intermetallic PdZn₂ (space group #12), same cell size and shape as PdAu₂ by DFT-PBEsol → electronic DOS in a window of about ±0.2 eV centered on the Fermi energy 0.369 states/eV per atom
Ge₃PbSe₆ (space group #6), under +6.75% shear between [100] and [010] by hybrid DFT (HSE06) → electronic DOS in a window of about ±0.2 eV centered on the Fermi energy 0.213 states/eV per atom
SbBN2 (space group P21/m) by HSE06+D3(BJ) (remark: doubtful) → electronic DOS in a window of about ±0.2 eV centered on the Fermi energy 0.090 states/eV per atom
Cd₂Co₂HfIr₂Zr (space group #115), same cell size and shape as HfZrIr₂Co₂In₂ by PBEsol+SOC → electronic DOS in a window of about ±0.2 eV centered on the Fermi energy 0.407 states/eV per atom
Re2MoSe4Te2 (space group P3m1) by optB88-vdW → electronic DOS in a window of about ±0.2 eV centered on the Fermi energy 0.495 states/eV per atom
AsB₄N₂P (space group #156) by DFT (LDA) → electronic DOS in a window of about ±0.2 eV centered on the Fermi energy 0.067 states/eV per atom
Sr2AuAl (space group R3m) by DFT (r2SCAN) → electronic DOS in a window of about ±0.2 eV centered on the Fermi energy 0.777 states/eV per atom, mean Fermi speed 3.998 10⁵ m/s
Sc2TaCo (space group Imm2) by DFT-PBEsol → electronic DOS in a window of about ±0.2 eV centered on the Fermi energy 0.926 states/eV per atom, mean Fermi speed 2.540 10⁵ m/s
nickel aluminum telluride (Ni₆AlTe₂) (space group #107), +3% [001] uniaxial strain, lateral dimensions fixed by MS-PBEl → electronic DOS in a window of about ±0.2 eV centered on the Fermi energy 0.600 states/eV per atom
intermetallic Ti₃Nb₃Ir₂ (space group #25) by DFT (r2SCAN) → electronic DOS in a window of about ±0.2 eV centered on the Fermi energy 0.815 states/eV per atom, G_Hill 81.50 GPa, VRH-averaged elastic modulus E 216.2 GPa, Poisson's ratio ν_H in the Hill approximation 0.327, v_L (polycrystal) 5.549 km/s, transverse sound velocity v_t of the polycrystalline aggregate 2.816 km/s
YFeGa5 (space group P4/mmm) by DFT (r2SCAN) → electronic DOS in a window of about ±0.2 eV centered on the Fermi energy 0.421 states/eV per atom
intermetallic La₂Ir (space group #166) by DFT-PBEsol → electronic DOS in a window of about ±0.2 eV centered on the Fermi energy 1.009 states/eV per atom, mean Fermi speed 3.980 10⁵ m/s
intermetallic Mn₂Fe₃Al₄ (space group #164), under 8 GPa pressure by DFT (r2SCAN) → electronic DOS in a window of about ±0.2 eV centered on the Fermi energy 0.446 states/eV per atom, spin polarization near the Fermi level -14.36 %, highest spin magnetic moment among all atomic sites 3.068 μ_B
intermetallic Au₂Cu₃NiSn₂ (space group #38) by HSE12+SOC → electronic DOS in a window of about ±0.2 eV centered on the Fermi energy 0.273 states/eV per atom
FeB-type TiSi (space group Pnma), +6.75% shear strain between [001] and [010] by DFT-PBEsol → electronic DOS in a window of about ±0.2 eV centered on the Fermi energy 0.312 states/eV per atom, ΔE vs. the undeformed cell 20.34 meV per atom, shear stress τ 6.585 GPa
intermetallic Ir₂AgZn₅ (space group #139), uniaxially strained by +1% along [100] by AM05 → electronic DOS in a window of about ±0.2 eV centered on the Fermi energy 0.423 states/eV per atom